First-principles data

Within rev-vdW-DF2, Ge₂TiSbTe₅ in P3m1 (uniaxial ε_[11-20] = -3%, ε⊥ = 0) (remark: doubtful) is found to have a D(E) averaged from about 0.2 eV below to about 0.2 eV above EF of 0.394 states/eV per atom and a spin polarization around the Fermi energy of 64.23 %.
Within SevenNet-l3i5 (machine-learned potential), Mo in Fm-3m (remark: doubtful: the cell is unstable against strain in DFT) is found to have an elastic stiffness constant C11 of 163.8 GPa, an elastic stiffness constant C12 of 231.4 GPa and an elastic stiffness constant C44 of 38.27 GPa.
Within PBE, NiTi in P4/mmm is found to have a D(E) averaged from about 0.2 eV below to about 0.2 eV above EF of 1.397 states/eV per atom, an avg. Fermi velocity vF of 3.202 10⁵ m/s and an energy relative to the CsCl-type phase of 18.28 meV per atom.
Pt3CoGeSi3 in Pm (at 16 GPa) was studied in PBEsol, where its mean atomic volume equals 13.4 Å^3/atom.